{"compound": "4H-SiC", "system": "gadolinium replacing silicon (GdSi), on the 2a site with 4 C neighbours at a mean 1.88 Å, with the pure elements as reservoirs", "method": "HSE", "remark": "the guest's 4f shell is frozen; not checked against measurements", "midgap formation energy [eV]": 4.00, "favoured charge state with the Fermi energy at the middle of the band gap [e]": -1, "defect formation energy ΔHD,q (q = +1, EF = EV) [eV]": 4.46, "defect formation energy ΔHD,q (q = 0, EF = EV) [eV]": 4.77, "defect formation energy ΔHD,q (q = -1, EF = EV) [eV]": 5.57}
{"compound": "rhombohedral Bi2Te3", "system": "fluorine at an interstitial site (F_i), with the pure elements as reservoirs", "method": "rev-vdW-DF2 with HSE06 band edges", "remark": "a lower state may be missing; not checked against measurements", "midgap formation energy [eV]": -2.18, "favoured charge state with the Fermi energy at the middle of the band gap [e]": -1}
{"compound": "tetragonal ZrO2", "system": "lithium at an interstitial site (Li_i), with the pure elements as reservoirs", "method": "HSE", "remark": "a lower state may be missing; not checked against measurements", "midgap formation energy [eV]": -0.96, "favoured charge state with the Fermi energy at the middle of the band gap [e]": 1, "defect formation energy ΔHD,q (q = +1, EF = EV) [eV]": -3.83, "defect formation energy ΔHD,q (q = 0, EF = EV) [eV]": 1.88}
{"compound": "Si", "system": "ruthenium substitutional (RuSi), with the pure elements as reservoirs", "method": "r2SCAN with HSE06 band edges", "remark": "not checked against measurements", "midgap formation energy [eV]": 0.94, "favoured charge state with the Fermi energy at the middle of the band gap [e]": 0.00}
{"compound": "hafnium oxide (HfO2)", "space_group": "Pca2_1", "system": "molybdenum at an interstitial site (Mo_i), with the pure elements as reservoirs", "method": "r2SCAN with HSE06 band edges", "remark": "a lower state may be missing; not checked against measurements", "midgap formation energy [eV]": 5.46, "favoured charge state with the Fermi energy at the middle of the band gap [e]": 2}
{"compound": "HfZrO4", "space_group": "Cmmm", "system": "As on Hf's site, with the pure elements as reservoirs", "method": "HSE", "remark": "a hybrid suits this metal reservoir poorly; not checked against measurements", "midgap formation energy [eV]": 8.46, "favoured charge state with the Fermi energy at the middle of the band gap [e]": 1, "defect formation energy ΔHD,q (q = +1, EF = EV) [eV]": 5.80, "defect formation energy ΔHD,q (q = -1, EF = EV) [eV]": 11.32}
{"compound": "gallium arsenide (GaAs)", "system": "aluminum replacing gallium (AlGa), with the pure elements as reservoirs", "method": "rev-vdW-DF2 with HSE06 band edges", "remark": "not checked against measurements", "midgap formation energy [eV]": -0.34, "favoured charge state with the Fermi energy at the middle of the band gap [e]": 0.00}
{"compound": "alpha-GeTe", "system": "scandium replacing germanium (ScGe), with the pure elements as reservoirs", "method": "HSE", "remark": "a hybrid suits this metal reservoir poorly; not checked against measurements", "midgap formation energy [eV]": -2.61, "favoured charge state with the Fermi energy at the middle of the band gap [e]": 1, "defect formation energy ΔHD,q (q = +1, EF = EV) [eV]": -2.97}
{"compound": "zinc-blende Ge0.5Si0.5", "system": "gallium replacing germanium (GaGe), with the pure elements as reservoirs", "method": "r2SCAN with HSE06 band edges", "remark": "not checked against measurements", "midgap formation energy [eV]": 0.21, "favoured charge state with the Fermi energy at the middle of the band gap [e]": -1}
{"compound": "ordered Sc0.125Al0.875N", "space_group": "Cm", "system": "zirconium replacing scandium (ZrSc), an ordered alloy, with the pure elements as reservoirs", "method": "HSE", "remark": "a hybrid suits this metal reservoir poorly; not checked against measurements", "midgap formation energy [eV]": 0.56, "favoured charge state with the Fermi energy at the middle of the band gap [e]": 1, "defect formation energy ΔHD,q (q = +1, EF = EV) [eV]": -2.12, "defect formation energy ΔHD,q (q = 0, EF = EV) [eV]": 2.68}
{"compound": "GeAsSe", "space_group": "Pnna", "system": "chlorine at an interstitial site (Cl_i), with the pure elements as reservoirs", "method": "HSE", "remark": "a lower state may be missing; not checked against measurements", "midgap formation energy [eV]": 0.61, "favoured charge state with the Fermi energy at the middle of the band gap [e]": 1, "defect formation energy ΔHD,q (q = +1, EF = EV) [eV]": -0.54, "defect formation energy ΔHD,q (q = -1, EF = EV) [eV]": 2.31}
{"compound": "tetragonal BaTiO3", "space_group": "P4mm", "system": "Cl on O's site, on the 1b site with 2 Ti neighbours at a mean 2.05 Å, with the pure elements as reservoirs", "method": "r2SCAN with HSE06 band edges", "remark": "the perfect host is probably unstable at 0 K; not checked against measurements", "midgap formation energy [eV]": 1.92, "favoured charge state with the Fermi energy at the middle of the band gap [e]": 1}
{"compound": "alpha-SnO", "space_group": "P4/nmm", "system": "Pt on Sn's site, with the pure elements as reservoirs", "method": "HSE", "remark": "an unsure finite-size correction; a hybrid suits this metal reservoir poorly; not checked against measurements", "midgap formation energy [eV]": 2.31, "favoured charge state with the Fermi energy at the middle of the band gap [e]": 0.00, "defect formation energy ΔHD,q (q = 0, EF = EV) [eV]": 2.31}
{"compound": "2H-MoS2", "system": "nickel at an interstitial site (Ni_i), with the pure elements as reservoirs", "method": "rev-vdW-DF2 with HSE06 band edges", "remark": "a lower state may be missing; not checked against measurements", "midgap formation energy [eV]": 0.40, "favoured charge state with the Fermi energy at the middle of the band gap [e]": 0.00}
{"compound": "Ge", "system": "cadmium substitutional (CdGe), with the pure elements as reservoirs", "method": "HSE", "remark": "an unsure finite-size correction; not checked against measurements", "midgap formation energy [eV]": 1.68, "favoured charge state with the Fermi energy at the middle of the band gap [e]": -1, "defect formation energy ΔHD,q (q = 0, EF = EV) [eV]": 1.81, "defect formation energy ΔHD,q (q = -1, EF = EV) [eV]": 2.06, "defect formation energy ΔHD,q (q = -2, EF = EV) [eV]": 2.52}
{"compound": "beta-Si3N4", "space_group": "P63/m", "system": "Pb on Si's site, with the pure elements as reservoirs", "method": "HSE", "remark": "not checked against measurements", "midgap formation energy [eV]": 7.17, "favoured charge state with the Fermi energy at the middle of the band gap [e]": 0.00, "defect formation energy ΔHD,q (q = 0, EF = EV) [eV]": 7.17, "defect formation energy ΔHD,q (q = -2, EF = EV) [eV]": 13.63}
{"compound": "bixbyite In2O3", "space_group": "Ia-3", "system": "interstitial Al, with the pure elements as reservoirs", "method": "HSE", "remark": "a lower state may be missing; not checked against measurements", "midgap formation energy [eV]": -4.76, "favoured charge state with the Fermi energy at the middle of the band gap [e]": 3, "defect formation energy ΔHD,q (q = +3, EF = EV) [eV]": -8.67}
{"compound": "trigonal YOF", "system": "boron at an interstitial site (B_i), with the pure elements as reservoirs", "method": "r2SCAN with HSE06 band edges", "remark": "a lower state may be missing; an unsure finite-size correction; not checked against measurements", "midgap formation energy [eV]": 2.00, "favoured charge state with the Fermi energy at the middle of the band gap [e]": 3}
{"compound": "wurtzite BeO", "system": "yttrium replacing beryllium (YBe), with the pure elements as reservoirs", "method": "r2SCAN with HSE06 band edges", "remark": "not checked against measurements", "midgap formation energy [eV]": 3.73, "favoured charge state with the Fermi energy at the middle of the band gap [e]": 1}
{"compound": "2H-MoTe2", "space_group": "P63/mmc", "system": "interstitial Si, with the pure elements as reservoirs", "method": "rev-vdW-DF2 with HSE06 band edges", "remark": "a lower state may be missing; not checked against measurements", "midgap formation energy [eV]": 1.06, "favoured charge state with the Fermi energy at the middle of the band gap [e]": 0.00}
{"compound": "ordered InAs0.25P0.75", "space_group": "P-43m", "system": "germanium replacing phosphorus (GeP), an ordered alloy, with the pure elements as reservoirs", "method": "r2SCAN+rVV10 with HSE06 band edges", "remark": "not checked against measurements", "midgap formation energy [eV]": 1.48, "favoured charge state with the Fermi energy at the middle of the band gap [e]": -1}
{"compound": "dysprosium oxide (Dy2O3)", "space_group": "Ia-3", "system": "sodium at an interstitial site (Na_i), with the pure elements as reservoirs", "method": "r2SCAN with HSE06 band edges", "remark": "a lower state may be missing; the guest's 4f shell is frozen; not checked against measurements", "midgap formation energy [eV]": 0.47, "favoured charge state with the Fermi energy at the middle of the band gap [e]": 1}
{"compound": "ordered PbZr0.5Ti0.5O3", "space_group": "R3m", "system": "aluminum at an interstitial site (Al_i), with the pure elements as reservoirs", "method": "r2SCAN with HSE06 band edges", "remark": "a lower state may be missing; not checked against measurements", "midgap formation energy [eV]": -2.53, "favoured charge state with the Fermi energy at the middle of the band gap [e]": 3}
{"compound": "sinoite (Si2ON2)", "system": "lithium at an interstitial site (Li_i), with the pure elements as reservoirs", "method": "rev-vdW-DF2 with HSE06 band edges", "remark": "a lower state may be missing; not checked against measurements", "midgap formation energy [eV]": -0.85, "favoured charge state with the Fermi energy at the middle of the band gap [e]": 1}